Calculated properties

Compound & Symmetry & Case & Functional & N(E) within ~0.4 eV of E$_{F}$ [states/eV per atom] \\
\hline
GaZnTi$_{6}$ & P4/mmm & neutral titanium monovacancy (next to 2 Ga, 8 Ti and 2 Zn), 32 atoms per supercell & GGA-PBEsol & 1.177 \\